Computed values

tetragonal Rb4OSe (P4/mmm) was studied in PBEsol, where its lowest q = 0 optical phonon frequency ν_opt (minus sign if imaginary) equals 28.10 1/cm.
Within r2SCAN+rVV10, tetragonal AgPtMg6 (I4/mmm) (remark: doubtful: it includes the strain energy of another functional's geometry) is found to have an E_f of -0.30 eV atom⁻¹.
orthorhombic ZnCu2GeSe2Te2 (Fmm2) (at the lattice parameters of Cu2CdGeSe2Te2) was studied in HSE06 (remark: doubtful), where its calculated E_gap equals 0.21 eV.
rhombohedral SnMnLa2 (R3m) was studied in r2SCAN (remark: not the ground state), where its E_f equals -0.32 eV atom⁻¹.
Within HSE12+SOC, Mg2SbN (R-3m) is found to have an average DOS within approximately ±0.2 eV of the Fermi level of 0.089 states/eV per atom.
Within optB88-vdW, trigonal Pt2ZrSSe5 (P3m1) is found to have an average DOS within approximately ±0.2 eV of the Fermi level of 0.116 states/eV per atom.
triclinic Sn2PbZnP3Sb (P1) ((100)-plane biaxial strain: -0.5%) was studied in PET-OMAD-S (machine-learned potential), where its elastic strain energy equals 0.275 meV per atom and its average in-plane normal stress (+ tensile, − compressive) equals -0.230 GPa.
Within r2SCANh, trigonal Ga2PAs (P3m1) ((0001)-plane biaxial strain: -0.5%) is found to have a calculated lowest direct bandgap of 1.867 eV. Experiment gives GaP0.5As0.5 (alloy, F-43m) a smallest direct gap of 2.04 eV (polycrystal, 1e+17 carriers per cm³, 300 K, electroreflectance).
Within HSE06, tetragonal Co2MoTi3 (P4/mmm) is found to have an average DOS within approximately ±0.4 eV of the Fermi level of 0.569 states/eV per atom.
MgCd2SeSTe (Cm) (+2% biaxial strain in the (001) plane) was studied in HSE06 (remark: without LO-TO splitting), where its maximum zone-center phonon frequency (no LO-TO splitting) equals 317 1/cm.
Within LDA, orthorhombic AlGa5P4Sb2 (Pmm2) ((001)-plane biaxial strain: -0.75%) is found to have a calculated lowest direct bandgap of 0.279 eV.
Cd4HgSSe4 (R3m) was studied in LDA, where its cell volume per atom equals 26.4 Å³/atom.
Within PBEsol, tetragonal Al2Se2Te (I41md) is found to have a me* of 0.38 mₑ.
rhombohedral SbLaO3 (R3m) was studied in HISS, where its cell volume per atom equals 20.7 Å³/atom.
Within WC, K2Na2SeTe (P4mm) is found to have a cell volume per atom of 31.5 Å³/atom.
hexagonal SbSeCl (P63mc) was studied in SCAN+rVV10, where its E_f equals -0.58 eV atom⁻¹.
Within r2SCAN+D3(BJ)-ATM, monoclinic Lu3YSb2Te2 (Cm) is found to have an E_f of -1.37 eV atom⁻¹.
Within SevenNet-0 (machine-learned potential), trigonal RhK2O2F (P-3m1) (remark: without LO-TO splitting) is found to have a maximum zone-center phonon frequency (no LO-TO splitting) of 409 1/cm.
ZnS (P3m1) (-1.5% biaxial strain in the (10-10) plane) was studied in HSE06, where its lowest q = 0 optical phonon frequency ν_opt (minus sign if imaginary) equals 32.83 1/cm.
Within LDA, Y2GeSi2 (Immm) is found to have an E_f of -0.79 eV atom⁻¹.
Within optB88-vdW, Ti2S (P63/mmc) (on the lattice of Ti2Se) is found to have a lowest q = 0 optical phonon frequency ν_opt (minus sign if imaginary) of 106.3 1/cm.
Within MACE-MPA-0 (machine-learned potential), rhombohedral IrLiS2 (R-3m) is found to have a lowest q = 0 optical phonon frequency ν_opt (minus sign if imaginary) of 98.79 1/cm.
Within r2SCAN, rhombohedral Al5In2Sb7 (R3m) is found to have an E_f of -0.25 eV atom⁻¹.
Within HSE06, tetragonal SmOBr (P4/nmm) (remark: doubtful: it relaxed to a cell whose proportions differ from the given one's by over 8%) is found to have a calculated E_gap of 3.30 eV.